Computed values

| compound | case | functional | remark | total energy difference, heaped or upright configuration minus flat-lying configuration [eV] |
|---|---|---|---|---|
| 2-atom Ru cluster on α-cristobalite SiO2(101) with 4.9 Cl per 100 Å² | adsorbed without reacting with the surface | r2SCAN+rVV10 | this method missed its lab check; rests on an intact structure that is metastable against reacting with the surface; the flat form may be barely stable, or a saddle; its magnetic state differs between methods | 0.29 |
| 2-atom Mg cluster on the β-Si3N4(10-10) surface with NH2 and NH groups at 4.5 and 4.5 per nm², respectively | adsorbed without reacting with the surface | HSE06+D3(BJ)//r2SCAN+rVV10 | the same calculation in r2SCAN+rVV10 missed its lab check | -0.15 |
| a 5-atom Zn cluster on monolayer 1T-HfS2 | unreacted with the surface | rev-vdW-DF2 | the same calculation in r2SCAN+rVV10 missed its lab check | 0.38 |